formula & space group & system & theory & remark & result & experiment \\
\hline
barium strontium oxide BaSr₄O₅ & C2/m & - & r²SCAN & - & r2SCAN phonon thermal conductivity in the a direction at 300 K from Boltzmann transport theory 4.10 W/(m·K); phonon thermal conductivity along b at 300 K from r²SCAN Boltzmann transport calculations 5.01 W/(m·K); lattice thermal conductivity κL in the c direction at 300 K from the phonon BTE with the r2SCAN functional 3.84 W/(m·K); mean free path above which phonons carry half of the heat at 300 K (Boltzmann transport, r²SCAN) 39.6 nm; Tr(κL)/3 of the isotopically pure material at 300 K (BTE, r2SCAN functional) 4.17 W/(m·K); four-phonon scattering fraction for heat-carrying modes at 300 K from the Boltzmann transport equation with r2SCAN 8.1 % & - \\
InCdAsS & Pca2₁ & - & r²SCANh & - & net spin moment 0.00 Bohr magnetons per atom & - \\
intermetallic YRh₅ & P6/mmm & - & r²SCAN & - & ω_max(Γ) without LO-TO splitting 273 1/cm; lowest optical phonon frequency -38 1/cm & - \\
vanadium iron silicide VFeSi₂ & P2₁ & - & r²SCAN & - & atomic volume 12.2 Å3/atom & - \\
Cd₄TeSe₃ & R3m & - & r²SCAN & - & electronic part of the relative permittivity at the r²SCAN level 6.95 & - \\
Pd2Se & Pnma & (211) surface & r²SCAN & - & specific surface energy 0.55 J/m2 & - \\
thallium erbium telluride TlEr₃Te₂ & C2/m & - & r²SCAN+rVV10 & 4f levels left out & calculated electronic band gap 0.00 eV & - \\
gadolinium indium selenide GdInSe₂ & R3̄m & - & r²SCAN & - & atomic volume 29.2 Å3/atom & - \\
BaPtGaSn2 & I4mm & (100) surface & r²SCAN & - & work function 3.77 eV & - \\
magnesium zinc sulfide MgZnS₂ & P4̄m2 & - & r²SCAN+rVV10 & - & maximum electromechanical coupling coefficient k_t² 1.2 %; piezoelectric charge coefficient d33 along the direction of its maximum 4.1 pC/N; maximum longitudinal piezoelectric stress coefficient 0.30 C/m²; maximum effective transverse piezoelectric coefficient e31,f 0.29 C/m²; highest longitudinal piezoelectric g constant 61.7 mV m/N; highest thin-film figure of merit for energy harvesting (e31,f²/ε) 1.3 GPa & - \\
calcium titanium oxide Ca₃Ti₂O₇ & Cmc2₁ & compare: mixture & GGA-PBEsol & - & volume calculated with the PBEsol functional 11.76 Å3/atom; PBEsol formation energy -3.209 eV/atom & formation enthalpy = -3950.5 kJ/mol (298 K) \\
SrCaCd2O4 & Cmmm & - & r²SCAN & - & net spin moment 0.00 Bohr magnetons per atom & - \\
pyrochlore Pt₂Nd₂O₇ & - & temperature: 300, mass of: Pt, mass: 118.7 & Boltzmann equation in the hybrid HSE06, with Pt's mass set to 118.7 & - & direction-averaged lattice thermal conductivity κ_lat at 300 K from the HSE06 phonon BTE with one element's atomic mass altered 13.59 W/(m·K); κL along the highest-κL direction with one element's mass modified (BTE, HSE06, 300 K) 13.59 W/(m·K); lowest directional κL at 300 K from the HSE06 phonon Boltzmann transport equation with one element's mass modified 13.59 W/(m·K); lattice thermal conductivity anisotropy ratio κ_max/κ_min at 300 K (BTE, HSE06, one element's mass changed) 1.00; average κL without isotope scattering at 300 K (HSE06 BTE, one element's mass modified) 13.77 W/(m·K); average fractional linewidth Γ/ω at T = 300 K from the HSE06 phonon BTE with a fictitious mass for one atomic species 1.41 % & - \\
Sm5Pt2Te2 & Cmcm & temperature: 300 & r²SCAN & - & four-phonon scattering fraction for heat-carrying modes at 300 K from the Boltzmann transport equation with r2SCAN 8.4 %; mean free path above which phonons carry half of the heat at 300 K (Boltzmann transport, r²SCAN) 7.5 nm; lattice thermal conductivity enhancement on isotopic purification at 300 K (r2SCAN) 0.86 % & - \\
double perovskite InNaCs₂F₆(210) & - & - & r²SCAN & - & specific surface energy 0.45 J/m2 & - \\
intermetallic Cr₃MnAl₂ & P4mm & - & r²SCAN & - & net spin moment 0.11 Bohr magnetons per atom & - \\